Calculated properties

When a (101) slab of Sc-Cr-Ga compound ScCr2Ga4 (space group I4/mmm) (11.8 Å slab) is calculated with r²SCAN+rVV10 (remark: doubtful: the cells may be in different spin or electronic states, so their differences needn't come from the stated change), the net spin moment is 0.87 μB/atom.
We ran MS2 on a (10-10) film of CdSe (cadmium selenide) (roughly 11 angstroms thick) and found that its ionisation energy is 5.82 eV.
When Sc2AsSb (space group P4/mmm) is calculated with DFT (PBEsol), the DOS within ~0.2 eV of E_F is 0.148 states/eV per atom, the VRH shear modulus G is 46.24 GPa, the polycrystalline Young's modulus (Hill) is 116.5 GPa, the elastic stiffness constant C11 is 138.7 GPa, the elastic stiffness constant C12 is 75.28 GPa and the elastic stiffness constant C13 is 27.45 GPa.
When a sheet of CuAsF5 (space group C2/c) (N = 2 layers) is calculated with HSE06+D3 (remark: not the ground state), the cleaving energy is 0.34 J/m^2.
We ran N12 on a (101) slab of Sc-Ru-Ga compound Sc3Ru2Ga (space group P4/mmm) (12.2 Å slab) (remark: doubtful: it includes the strain energy of another functional's geometry) and found that its specific surface energy is 2.14 J/m^2.
When Al5P2Sb3 (space group Imm2) is calculated with DFT (r2SCAN), the formation energy is -0.40 eV/atom.
When a substitutional W impurity at the Nb site (W_Nb) in Nb-Ni-Cu compound Nb2Ni9Cu (space group P4/mmm) (1 of 8 replaced) is calculated with DFT (PBEsol), the substitution energy is 0.83 eV.
We ran PBEsol+DMFT on Ta substituting for Fe (next to 4 Fe and 4 Si) in Fe3Si (space group Fm-3m) (1 in 24) and found that its maximum long-time d-shell magnetic moment in the paramagnetic phase is 2.363 Bohr magnetons and its largest instantaneous d-shell moment m_inst is 2.620 Bohr magnetons.